DFT results

When TlErIn2Br6 [#146] is calculated with r2SCAN+rVV10, the E_form is -1.30 eV/atom.
When Zr2SnSb3 [#115] is calculated with r²SCAN, the E_form is -0.58 eV/atom.
When Cs2LiRhCl6 [#164] is calculated with r2SCAN+rVV10, the E_form is -1.82 eV/atom.
We ran r²SCAN on Rb3OsO4(OH)2 [#11] and found that its E_form is -1.46 eV/atom.
When AgPtGaO4 [#74] is calculated with r²SCAN, the E_form is -1.03 eV/atom.
We ran r2SCAN+rVV10 on K2La2SnS6 [#12] and found that its E_form is -1.67 eV/atom.
When Hf6Rh7Al16 [#225] is calculated with r²SCAN, the E_form is -0.86 eV/atom.
We ran r²SCAN on La3Ga [P63/mmc] and found that its E_form is -0.35 eV/atom.
When Ba2Au12Ga7 [P-3] is calculated with r²SCAN, the E_form is -0.39 eV/atom.
When Sc5Pt2Au2 [Cmce] is calculated with r²SCAN, the E_form is -0.99 eV/atom.
When KBaMnBr5 [#15] is calculated with r2SCAN+U+rVV10, the E_form is -1.82 eV/atom.
We ran r²SCAN on TiW6Cr [#123] and found that its E_form is 0.01 eV/atom.
When Hf2MnCo6 [Fmmm] is calculated with r²SCAN, the E_form is -0.22 eV/atom.
When Mg3VAu12 [#123] is calculated with r²SCAN, the E_form is -0.29 eV/atom.
We ran r²SCAN on Y2Mn2Ni15 [#166] and found that its E_form is -0.22 eV/atom.
We ran r²SCAN on MgPd9Te2 [P4/mmm] and found that its E_form is -0.28 eV/atom.
We ran r²SCAN on NaIn4F12 [I4/mmm] and found that its E_form is -2.73 eV/atom.
We ran r²SCAN on Ba3Ir4Si16 [#139] and found that its E_form is -0.41 eV/atom.
We ran r2SCAN+rVV10 on NaCuIn2Se4 [#82] and found that its E_form is -0.72 eV/atom.
We ran r2SCAN+U on Mg6NiCrO8 [P4/mmm] and found that its E_form is -2.63 eV/atom.
We ran r²SCAN on Mo3Cr3C [#227] and found that its E_form is 0.09 eV/atom.
When RaCrAsO [#129] is calculated with r2SCAN+rVV10, the E_form is -1.25 eV/atom.
We ran r²SCAN on Nb3PN [#63] and found that its E_form is -1.05 eV/atom.
We ran r²SCAN on LiYZn2Ge2 [#164] and found that its E_form is -0.55 eV/atom.